When a neutral Ge monovacancy in tetragonal LaZn2GaGe [P4/nmm] (40-atom cell) is calculated with HSE12s, the D(E) averaged from about 0.4 eV below to about 0.4 eV above EF is 0.223 states/eV per atom.
When a neutral Y monovacancy in orthorhombic YNiGa [Pnma] (24-atom cell) is calculated with GGA-PBEsol, the D(E) averaged from about 0.4 eV below to about 0.4 eV above EF is 0.649 states/eV per atom.
We ran HSE on Sb substituting for Si (site 1 of 2) in tetragonal MoSi7C8 [I-4m2] (1 in 14) and found that its D(E) averaged from about 0.4 eV below to about 0.4 eV above EF is 0.129 states/eV per atom, its spin polarization near EF is 13.95 %, its net spin magnetisation per cell is 4.286 μB and its largest single-site spin moment (m_max) is 1.175 μB.
We ran HSEsol on a neutral Ca monovacancy (next to 12 Al and 4 Ca) in trigonal BaCa3Al8 [P3m1] (36-atom cell) and found that its D(E) averaged from about 0.4 eV below to about 0.4 eV above EF is 0.418 states/eV per atom.